DFT results

The recoil ejection of OH from the surface of rearranged form of amorphous InGaZnO4 with OH (1.16 nm² cell, 0 K, initial velocity along the outward normal given to the whole OH unit, which is anchored by 1 O-Ga bond and whose O sits 1.33 Å below the top atom) was studied in r²SCAN (remark: a learned potential made the glass), where its r(O–Ga) of the bond to the substrate prior to the kick equals 1.83 Å, its O-H bond length within the group (before the kick) equals 0.97 Å, its net charge of the group from Bader analysis before the impulse equals -0.66 e, its Bader partial charge on the recoil oxygen atom before it is kicked equals -1.27 e and its average net atomic charge (Bader) per Ga atom bonded to it before the recoil is applied equals 1.90 e. the cleavage of the Sc–O bond by H3PO4 in water for the Sc(OH)F(H2O)-OSc(OH)2(H2O) cluster model of Sc2O3 (plus 3 explicit H2O, etchant conc. 1 M, route beginning with attachment of the incoming group to the metal) was studied in ωB97M-V/SMD//B3LYP-D4 (remark: this method missed its lab check; in ωB97M-V/SMD it lies below a neighboring minimum, so is no barrier from that side; includes the metal's uptake of water; the metal may hold too few waters; forms with a further bridge, which can be much lower, were left out), where its Gibbs free energy change from the isolated reactants to the second transition state (hydrogen transfer) at 25 °C equals -111.3 kJ/mol and its free energy at 25 °C of the third activated complex (cleavage of the Sc-O bond) with the separated reactants taken as zero equals -104.2 kJ/mol. Within scalar-relativistic MP2, an isolated pair of neutral He and F atoms (lowest electronic state found, classical scattering by the repulsive part of the potential, by centre-of-mass energy) (remark: not checked against measurements) is found to have a momentum-transfer cross section at 100 eV of 0.593 Å², a momentum-transfer cross section at 300 eV of 0.272 Å², a momentum-transfer cross section at 1000 eV of 0.0911 Å² and a momentum-transfer cross section at 3000 eV of 0.0245 Å². B at the Rh(111)/α-quartz SiO2(0001) coincidence interface with O-terminated SiO2 (energetically preferred site, 0.81 nm² of interface per solute atom, 13:4 surface cells matched at 13.9°, mismatch strain of -1.5% and -1.5% taken up by SiO2) was studied in r²SCAN (remark: an idealized interface, with no sites tried inside the SiO2), where its nearest O neighbor distance of the B solute equals 1.35 Å, its atoms-in-molecules (AIM) charge of the B solute atom equals 1.86 e and its boron solute atomic volume from Voronoi analysis equals 9.8 Å^3. One Kr atom in borophosphosilicate glass (Si28B6P4O75, B:P:Si = 3:2:14) (transition state at the bottleneck of one cell, in a ring of 5 Si, 2 P and 7 O atoms, centered 0.89 Å from the nearest atom of the unperturbed glass, shortest contact Kr–O 2.79 Å) was studied in r2SCAN+rVV10 (remark: the glass is a bond-switching model; bonds of the glass change; counted from a lower form of the glass), where its harmonic vibrational frequency of the guest's highest mode with the glass atoms frozen equals 170 1/cm and its 2nd largest harmonic wavenumber of the guest species with the host immobilized equals 130 1/cm. the gas-phase reaction NiF2 + H2 → NiHF + HF was studied in transition-state theory on PBE0-D3(BJ) (remark: not checked against measurements; the saddle lies below the separated products; oxidative addition wasn't searched), where its log10 of the reaction frequency per molecule (s⁻¹) in 100 Pa of co-reactant at 200 °C equals -2.2, its log10 of the reaction frequency per molecule (s⁻¹) in 100 Pa of co-reactant at 300 °C equals -0.9 and its log10 of the reaction frequency per molecule (s⁻¹) in 100 Pa of co-reactant at 400 °C equals -0.1. Within RPBE//rev-vdW-DF2, monatomic oxygen adsorbed on the (10-15) facet of Ru after adsorption of ethyl-Cp groups to an areal density of 1.8 nm⁻² (supercell area of 1.69 nm²) (remark: the same calculation in rev-vdW-DF2 missed its lab check on clean surfaces) is found to have a ΔE_form (ref. H2O(g) and H2(g)) of -0.51 eV. Substitutional Al on the Ge site (Al_Ge) in rutile germanium dioxide was studied in DD-RSH-CAM, where its nearest-neighbour Al–O distance, charge state +1 equals 1.77 Å, its off-center displacement of Al (charge state +1) equals 0.27 Å, its nearest-neighbour Al–O distance, charge state 0 equals 1.82 Å, its off-center displacement of Al (charge state 0) equals 0.11 Å, its nearest-neighbour Al–O distance, charge state -1 equals 1.89 Å and its off-center displacement of Al (charge state -1) equals 0.00 Å. Within transition-state theory on optB88-vdW//r2SCAN+rVV10, the reaction Ru(tmm)(CO)3 → C7H5O3Ru* + H* (by C-H scission; Ru(tmm)(CO)3 = tricarbonyl(trimethylenemethane)ruthenium) at a full inhibitor layer of acetic acid (bound by AcOH → C2H3O2* + ½ H2; 7.4 per nm²), less one molecule per cell, on W (110), bare (supercell area 1.48 nm², p_gas = 10 Pa) (remark: not checked against measurements; a lower path may exist; with estimated vibrations) is found to have a log10 of the forward rate constant from the adsorbed state (s⁻¹) at 250 °C of -17.8. Within DD-RSH-CAM, Mn at an interstitial site (Mn_i) in β-gallium oxide (remark: a lower state may be missing; less sure for a partly filled d or f shell; an unsure finite-size correction; the carriers may be the host's own; a charge may not be stable; the host's gap may be too wide; this method missed its lab check) is found to have an ε(+4/+6) − E_v of 0.44 eV and an E_c − ε(+4/+6) of 5.31 eV. the reaction AlH(acac)* → AlH* + acac* on Al-terminated RuAl(100) (acac: acetylacetonate) was studied in harmonic transition-state theory on rev-vdW-DF2 (remark: this method missed its lab check on barriers; an earlier saddle may be higher; the saddle is mainly another motion than the bond's breaking), where its log10 k_f(200 °C) in s⁻¹ equals -2.5, its log10 k_f(300 °C) in s⁻¹ equals 0.5, its log10 k_f(400 °C) in s⁻¹ equals 2.6 and its log10 of the site-normalized backward rate constant in s⁻¹ at unit coverages, 300 °C equals 10.6. Mo(CO)6 adsorbed on a full inhibitor layer of methanethiol (bound by MeSH + OH* → CH3S* + H2O; 4.5 per nm²) on amorphous Al2O3 film surface with an areal OH density of 7.2/nm² (surface cell area 1.11 nm²) was studied in HSE06-D3(BJ)//r2SCAN+rVV10 (remark: not checked against measurements; includes a rearrangement of the surface; one patch of a glass that a learned potential made; the slab has a lower form), where its adsorption energy for molecular (undissociated) adsorption, negative if favorable equals -0.79 eV. the gas-phase dissociation Ru(dmpd)2 → Ru(dmpd) + dmpd (dmpd: 2,4-dimethylpentadienyl) was studied in ωB97M-V//ωB97X-D3(BJ) (remark: not checked against measurements), where its 0 K bond dissociation energy equals 4.73 eV. Within B2GP-PLYP-D3(BJ)//ωB97X-D3(BJ), gaseous GeCl3(NMe2) (name: trichloro(dimethylamino)germane) (remark: not checked against measurements) is found to have a vertical IE of 9.19 eV, an ionization energy (adiabatic) of 8.48 eV, an adiabatic EA of 1.31 eV and a vertical detachment energy of the anion of 2.99 eV. Within r2SCAN with a full core hole, an O atom (neighbours In at 2.03 Å (which has 4 O), In at 2.11 Å (6 O), In at 2.11 Å (6 O)) in amorphous In-Ga-Zn oxide (In:Ga:Zn = 3:1:1) (defect-free, quenched sample 3, 1 eV broadening, energy scale calibrated to ZnO's measured peak) (remark: not checked against measurements; a learned potential made the glass) is found to have a σ_peak (O K-edge absorption, 1st of 3 peaks) of 0.95 Mb, an absolute height of the 2nd of 3 peaks in the oxygen K-edge absorption spectrum of 0.61 Mb and a maximum cross-section of the 3rd of 3 peaks in the O K-edge absorption spectrum of 0.90 Mb. the gas-phase reaction BBr3(SMe2) → BBr3 + Me2S was studied in r2SCAN-D4//PBE0-D3(BJ) (remark: this method missed its lab check), where its BDE_298 equals 80.5 kJ/mol. Within r²SCAN, a vacancy of O next to interstitial H in HfZrO4 (Pc) (polar orthorhombic phase, Hf and Zr in alternate (001) planes, charge -3, on the O site with 2 Zr at 2.04 to 2.16 Å and 1 Hf at 2.13 Å, atom: O with 2 Hf at 2.05 to 2.14 Å and 2 Zr at 2.05 to 2.85 Å, 4.0 Å from the defect) is found to have a net Bader charge on O in the ground state of -1.30 e and a shift in the QTAIM atomic charge of O from its value in the defect-free crystal of 0.04 e. Within r2SCAN+rVV10//rev-vdW-DF2, Ta(N(CH3)2)4* → Ta(N(CH3)2)3* + N(CH3)2* on the Si-terminated TaSi2(10-12) surface (remark: the same calculation in rev-vdW-DF2 missed its lab check) is found to have a forward activation barrier from the adsorbed reactant of 0.59 eV. A suspended (100)-oriented film, 1.76 nm in thickness, of platinum (Pt) (Fm-3m) (9 monolayers) was studied in GGA-PBEsol (remark: this method missed its lab check on elements' work functions), where its workfunction ϕ equals 5.80 eV. Within HISS, Al replacing Ga, with added F, close to the interface of the a-SiO2/a-InGaZnO4 heterostructure, model no. 2 (a-InGaZnO4 side of interface 1, d = 2.3 Å) (remark: one site in one model; the passivant doesn't stay bonded at the defect; not checked against measurements) is found to have a passivation reaction energy at the midgap Fermi level of amorphous InGaZnO4, chemical potential set by F2 molecules (negative if exothermic) of -1.92 eV and a ΔE of the reaction defect + HF → passivated defect + 1/2 H2 at E_F = midgap of amorphous InGaZnO4 (ΔE < 0 exothermic) of 1.12 eV. the polar Pca2₁ phase of Hf0.5Zr0.5O2 with 6.25 cat.% Ga and compensating vacancies on 1.56% of O sites ((111) film, +1% biaxial strain, one Hf15Zr15Ga2O63 SQS) was studied in r2SCAN+rVV10, where its mean atomic charge of Ga from Bader analysis equals 2.00 e, its mean atomic charge of Hf from Bader analysis equals 2.73 e, its mean atomic charge of Zr from Bader analysis equals 2.69 e and its mean atomic charge of O from Bader analysis equals -1.35 e. solid Ga2(dmae)2Cl4 (molecular crystal, space group P21/c, 2 formula units per primitive cell) was studied in r2SCAN-D4//rev-vdW-DF2 (remark: the same calculation in rev-vdW-DF2 missed its lab check on differences between like compounds; melting and decomposition are ignored; this method overstates metal-organics' vapor pressures, on average over tenfold), where its log10 VP (Pa, 25 °C) equals -6.8, its log10 VP (Pa, 175 °C) equals 1.0, its log10 VP (Pa, 225 °C) equals 2.5, its log10 VP (Pa, 275 °C) equals 3.7 and its T_subl at p_sat = 1 Torr equals 485 K. Within transition-state theory on optB88-vdW//r2SCAN+rVV10 (no better than guessing on published processes), the initial uptake of bis(cyclopentadienyl)ruthenium with no inhibitor on bare Ru(0001) vs. a-SiO2 (4.1 OH/nm²) (precursor pressure of 10 Pa) (remark: r2SCAN+rVV10 missed its lab check on sticking probabilities; first steps on ideal surfaces, not a film's selectivity; one patch of a glass that a learned potential made; the slab has a lower form; this approach missed its lab check on selectivity; uptake on Ru(0001) may be too high) is found to have a log10 of the ratio of the uptake rate on Ru(0001) to that on SiO2 at 150 °C of 14.4, a log10 of the ratio of the uptake rate on Ru(0001) to that on SiO2 at 250 °C of 11.6 and a log10 of the ratio of the uptake rate on Ru(0001) to that on SiO2 at 350 °C of 9.7. Within LAK on r2SCAN geometries, a Ga atom (bonded to 5 O at 1.83 to 2.21 Å) in amorphous In-Ga-O with In:Ga = 3:1 (quenched sample no. 4, free of defects) (remark: such values missed their lab check; a learned potential made the glass) is found to have a quadrupole interaction constant C_Q of the ⁷¹Ga nucleus of -19.3 MHz. the ionizing collision of an electron with a free Ge2H4 molecule producing GeH2GeH + H⁺ + 2e (parent molecule: digermene) was studied in r2SCAN-D4//ωB97X-D3(BJ) (remark: not checked against measurements), where its thermochemical threshold at 0 K equals 16.40 eV. Within r²SCAN, Zn at the coincidence-lattice interface between Cu(111) and Si-terminated 3C-SiC(111) (1 solute per 0.72 nm², 13:9 surface unit cell match, twist angle 13.9°, SiC strain -1.4% and -1.4%) (remark: not checked against measurements; an idealized interface, with no sites tried inside the SiC; the conductor would break within itself first; includes a transfer of charge that parted faces wouldn't have) is found to have a free-surface segregation energy, solute on the SiC fracture surface, referenced to a substitutional site in bulk copper (negative if bound) of -0.37 eV. Within rev-vdW-DF2, the reaction CH2CCH2* → CH2CCH* + H* on Ir(211) (remark: not checked against measurements) is found to have a Δ_rE for separately adsorbed species of -0.48 eV. The reaction O-H* + MoOF4 → O-MoOF3* + HF at a full inhibitor layer of acetic acid (bound by AcOH + OH* → C2H3O2* + H2O; 3.4 per nm²) on amorphous SiO2 film surface with an areal OH density of 4.1/nm² (supercell area 1.45 nm², p_gas = 10 Pa) was studied in transition-state theory on optB88-vdW//r2SCAN+rVV10 (remark: not checked against measurements; one patch of a glass that a learned potential made; the slab has a lower form; with estimated vibrations), where its log10 of the site-normalized net reaction rate in s⁻¹ at 250 °C, with competing channels neglected equals -8.0, its log10 of the site-normalized net reaction rate in s⁻¹ at 400 °C, with competing channels neglected equals -6.4 and its log10 of the site-normalized net reaction rate in s⁻¹ at 550 °C, with competing channels neglected equals -5.3. an isolated system of one neutral lithium atom and one neutral krypton atom (μ < 0 if Kr is δ−, lowest-energy electronic solution found) was studied in scalar-relativistic r2SCAN, where its permanent dipole moment (PDM) at R = 0.1 Å equals 1.20 D, its permanent dipole moment (PDM) at R = 0.125 Å equals 0.74 D, its permanent dipole moment (PDM) at R = 0.15 Å equals 0.51 D, its permanent dipole moment (PDM) at R = 0.2 Å equals 0.45 D, its permanent dipole moment (PDM) at R = 0.25 Å equals 0.66 D and its permanent dipole moment (PDM) at R = 0.3 Å equals 0.83 D. a freestanding ZrO2 membrane with (100) faces and 6 cation layers, derived from the antipolar orthorhombic Pbca polymorph (indices referred to a 10.1 × 5.3 × 5.1 Å cell, in-plane lattice parameters optimized, as-cut areas used, clean surfaces) was studied in HSE06 on r2SCAN+rVV10 geometries (remark: this method missed its lab check; the k-mesh can miss a band edge), where its depth of the bulk valence band maximum below the average of the two surface vacuum levels equals 8.64 eV. the aqueous reaction CH3C(O)OOH + GeH2(GeH3)2 → CH3COOH + GeH(OH)(GeH3)2 (undissociated molecules at 1 mol/L in pure water, no explicit solvent) was studied in PBE0-D3(BJ)/SMD//B3LYP-D4 (remark: checked against only a few measurements), where its ΔG_rxn at 25 °C equals -347.7 kJ/mol. O-deficient, La-doped monoclinic Hf0.5Zr0.5O2 (P21/c), 6.25% of cation sites holding La and 1.56% of O sites empty for charge neutrality (epitaxially strained to the (111) plane of the polar phase at +1% biaxial strain, in its own lowest-energy orientation, single Hf15Zr15La2O63 SQS) was studied in r²SCAN (remark: not checked against measurements), where its calculated E_g (counting any defect levels) equals 4.0 eV.